First-principles data

Compound & Symmetry & System & Method & Remark & Total energy with respect to the Imm2 configuration with 67% unlike-atom pairs [meV atom⁻¹] \\
\hline
monoclinic BiInSb2Te6 & No. 5 & ordered C2 structure with 58% unlike-atom pairs & DFT (LDA) & doubtful: it includes the strain energy of another functional's geometry & 0.559 \\